Simulation summary

Formula  Symmetry  Case  Theory  Remark  γ_surf [J m-2]
(10-10)-oriented CaMgAl surface  P-62m, No. 189  13.5 Å film  PBEsol  -  0.97
(110)-oriented RuFeP4 surface  P2/m, No. 10  4.9 Å film  HISS  doubtful: it includes the strain energy of another functional's geometry  1.22
(101)-oriented CoNbGe2 surface  P4/nmm, No. 129  13.5 Å film  BEEF-vdW  doubtful: it includes the strain energy of another functional's geometry  1.63
(010)-oriented Y2ZnSn surface  P21/m, No. 11  8.4 Å film  BEEF-vdW  doubtful: it includes the strain energy of another functional's geometry  1.06